DFT results

[GLLB-SC] C4H12I4N2 in #2, 1.5 GPa: calculated lowest direct band-gap energy E_dir = 3.193 eV
[rVV10] C6H8Te4 in #1, 4 GPa: electron band mass = 0.65 m_0
[OFR2] ordered ZrRhSb0.25As0.75 in #215, ε_[001] = -2.25%, uniaxial (remark: doubtful): electron band mass = 0.35 m_0
[vdW-DF] ordered In0.5Al0.5BN2 in #156: volume = 9.7 Å³/atom
[r2SCAN] intermetallic CuAl in #63: density of states within about 0.2 eV of the Fermi energy = 0.241 states/eV per atom, average vF = 10.87 10⁵ m/s
[r²SCAN+rVV10] intermetallic Co5Ni in #65, ε_[100] = +0.8%, uniaxial: volume = 10.7 Å³/atom
[r2SCAN] AuCu3Sn4 in C2/m, -2.4% biaxial strain in the (100) plane, other dimensions held: mean nearest-neighbour distance = 2.583 Å, minimum distance from Sn to its nearest neighbors = 2.615 Å, distance from Sn to its farthest first-shell neighbor = 2.769 Å
[r²SCAN+rVV10] Mg2Ge2Se3Te3 in Cm, -1% biaxial strain in the (001) plane: density of states within about 0.2 eV of the Fermi energy = 0.116 states/eV per atom, strain-induced change in total energy = 1.010 meV per atom, mean in-plane stress (negative in compression) = -0.620 GPa